DFT results

According to GGA-PBEsol, Al1 C1 Sc2 Zr1 (P4/mmm) has a B_0 of 120 GPa.

According to LDA, As3 B2 Ga2 Sb1 (R3m) has a mean atomic volume of 18.7 Å³/atom.

According to GGA-PBEsol, Co4 Ge4 Nb1 Ta3 (P-43m) has a mean atomic volume of 15.0 Å³/atom.

At the MACE-MPA-0+D3(BJ) (machine-learned potential) level, Ag1 Au1 O4 Sr2 (C2/m) shows a ΔE_f of -1.66 eV/atom.

At the r²SCAN level, LuSbO4 (I41/a) shows an effective mass of electrons of 0.37 mₑ.

At the PBEsol+D3(BJ) level, Au2 Ca1 Mg1 Sn1 (F222) shows a density of states within about 0.4 eV of the Fermi energy of 0.502 states/eV per atom.

At the BEEF-vdW level, Au4 Nb1 (C2/m) shows a density of states within about 0.4 eV of the Fermi energy of 0.832 states/eV per atom.

According to GGA-PBEsol, Al1 B1 P1 Sb1 (P3m1) (remark: doubtful) has a one-third of the trace of the high-frequency dielectric tensor of 10.73 and a direction-averaged n(0) of 3.276.

According to HSE06+BSE, Al7 Ga1 N8 (Cmmm) (under biaxial strain of -2% in the (001) plane) has a n_BSE(589 nm) of 2.326.

At the GGA-PBEsol level, Al1 Ga1 N1 P1 (P-4m2) shows a density of states within about 0.2 eV of the Fermi energy of 0.094 states/eV per atom, a modulus of rigidity (Hill average) of 63.45 GPa, an aggregate Young's modulus Y (VRH) of 162.2 GPa, an elastic stiffness coefficient c11 of 213.0 GPa, an elastic stiffness coefficient c12 of 61.41 GPa and an elastic stiffness coefficient c13 of 95.30 GPa.

According to GGA-PBEsol, Cs2 F6 Na1 Tl1 (Fm-3m) (remark: without LO-TO splitting) has an ω_max(Γ) of 448 cm^-1.

At the PET-OMat-S (machine-learned potential) level, HfTi3Si2C6 (P3m1) (+1.5% biaxial strain in the (0001) plane) shows a ΔE vs. the undeformed cell of 5.225 meV/atom and an average in-plane normal stress (+ tensile, − compressive) of 4.270 GPa.